Calculations on CH$_{3}$* → CH$_{2}$* + H* on CH$_{3}$-precovered Rh(111) (6.0 CH$_{3}$/nm²) (1.01 nm² surface supercell) with harmonic transition-state theory on rev-vdW-DF2 (remark: this method missed its lab check on clean surfaces' barriers; the search may have missed a lower arrangement of the layer) yield a log10 of the forward rate constant in s⁻¹ (200 °C) of 9.2, a log10 of the forward rate constant in s⁻¹ (300 °C) of 9.9, a log10 of the forward rate constant in s⁻¹ (400 °C) of 10.4 and a log10 of the backward rate constant in s⁻¹ (300 °C, per site at unit coverages) of 7.8.
With harmonic transition-state theory on RPBE//rev-vdW-DF2, we obtain for MoCl$_{4}$* → MoCl$_{3}$* + Cl* on Mo(110) precovered with 8.0 Cl/nm² (1.12 nm² surface supercell) (remark: the layer rearranges into a higher form than its reference, and a lower one may exist; an adsorbed state may be short-lived; the barrier may be far too high, as the path may not begin at the reactant's lowest pose; may be too fast, as any rise to the separated fragments isn't counted; the reactant is unbound in this method, so this means little) a log10 of the forward rate constant in s⁻¹ (200 °C) of 9.3, a log10 of the forward rate constant in s⁻¹ (300 °C) of 10.0 and a log10 of the forward rate constant in s⁻¹ (400 °C) of 10.4.
With harmonic transition-state theory on optB88-vdW//rev-vdW-DF2, we obtain for the reaction Ru(C2H5)Cp(CO)2* + O* → Ru(CH3CH)Cp(CO)2* + OH* on Ru(0001) precovered with 7.5 O per nm² (1.59 nm² cell) (remark: the same calculation in rev-vdW-DF2 missed its lab check on clean surfaces' barriers; an adsorbed state may be short-lived; may be too fast, as any rise to the separated fragments isn't counted) a log10 of the forward rate constant in s⁻¹ (200 °C, per site at unit coverages) of 1.6, a log10 of the forward rate constant in s⁻¹ (300 °C, per site at unit coverages) of 3.6 and a log10 of the forward rate constant in s⁻¹ (400 °C, per site at unit coverages) of 4.9.
With harmonic transition-state theory on rev-vdW-DF2, we obtain for the reaction SiHI* → SiH* + I* on Si-terminated tetragonal MoSi2(112) (remark: this method missed its lab check on barriers; the surface itself rearranges) a log10 of the forward rate constant in s⁻¹ (200 °C) of 11.6, a log10 of the forward rate constant in s⁻¹ (300 °C) of 11.8, a log10 of the forward rate constant in s⁻¹ (400 °C) of 12.0 and a log10 of the backward rate constant in s⁻¹ (300 °C, per site at unit coverages) of 8.7.
Calculations on the reaction SiClCH3* → SiCH3* + Cl* on Ru/Si-terminated CsCl-type RuSi(110) with harmonic transition-state theory on r²SCAN+rVV10//rev-vdW-DF2 (remark: the same calculation in rev-vdW-DF2 missed its lab check on barriers) yield a log10 of the forward rate constant in s⁻¹ (200 °C) of 7.6, a log10 of the forward rate constant in s⁻¹ (300 °C) of 8.4, a log10 of the forward rate constant in s⁻¹ (400 °C) of 9.1 and a log10 of the backward rate constant in s⁻¹ (300 °C, per site at unit coverages) of 11.3.
Calculations on CH$_{3}$CHO* dissociation to CH$_{3}$CO* + H* at the (211) surface of iridium with harmonic transition-state theory on RPBE//rev-vdW-DF2 yield a log10 of the forward rate constant in s⁻¹ (200 °C) of 12.8, a log10 of the forward rate constant in s⁻¹ (300 °C) of 12.8, a log10 of the forward rate constant in s⁻¹ (400 °C) of 12.9, a log10 of the backward rate constant in s⁻¹ (300 °C, per site at unit coverages) of 3.6 and a log10 of the reaction probability per collision from the gas (300 °C) of 0.0.